CsCuI3 (#194) by MS2 => D(E) averaged from about 0.2 eV below to about 0.2 eV above EF 0.754 states/eV per atom
In4PAs2Sb (#25) by MACE-MPA-0 (machine-learned potential) => formation energy -0.19 eV per atom
WSi2 (#225) by DFT (PBEsol) => formation energy 0.46 eV per atom; vs expt.: WSi2 (I4/mmm): formation enthalpy = -22.2 kcal/mol (298 K)
Ba2LaTaO6 (#12) by PW91 => calculated smallest direct gap 3.625 eV
GeSi2 (#44), (001)-plane biaxial strain: -0.8% by DFT-LDA => calculated smallest direct gap 1.016 eV
HfMoSTe3 (#156) by rev-vdW-DF2 => V/N 25.5 Å³/atom
CoNi (#166) by MACE-MPA-0 (machine-learned potential) => V/N 11.0 Å³/atom
Zn3Sc2O6 (R3m) by DFT (PBEsol) => electron effective mass m* 0.32 m₀
Ni3Cu3Sn2 (#6), uniaxial strain ∥ [100]: -3%, transverse dimensions constant by MACE-MPA-0 (machine-learned potential) => strain energy Es 8.078 meV atom⁻¹, applied uniaxial stress (σ > 0 for tension) -6.702 GPa
In5AlP6 (#156) by GFN1-xTB (tight binding) => lowest zone-center optical phonon frequency (negative if imaginary) 31.34 cm^-1
GeTiO3 (Pm-3m) by DFT (PBEsol) => bulk elastic modulus 197 GPa
Nb2CrSe4 (#12), [100] axis strained uniaxially by +1% by BLYP (remark: doubtful) => D(E) averaged from about 0.2 eV below to about 0.2 eV above EF 1.058 states/eV per atom, strain energy Es 0.583 meV atom⁻¹, applied uniaxial stress (σ > 0 for tension) 1.009 GPa
MnPdPt2 (#99) by DFT (PBE) => net magnetic moment μ 1.02 μB/atom
Pb2TiMoO6 (#87) by CHGNet 0.3.0 (machine-learned potential) (remark: without LO-TO splitting) => ω_max(Γ) 649 cm^-1
TiTaSiGe (#25) by r2SCAN meta-GGA => length of lattice vector a 3.540 Å, unit cell dimension b 7.625 Å, unit-cell parameter c 4.694 Å, calculated density 8.636 g/cm3, ⟨dNN⟩ 2.594 Å, shortest Si–X distance (X in the first shell) 2.557 Å
Mg5Zn3S4Se4 (#8), keeping the Cd5Zn3S4Se4 lattice by r2SCAN meta-GGA => harmonic average of the effective mass of holes over crystal directions 0.586 m₀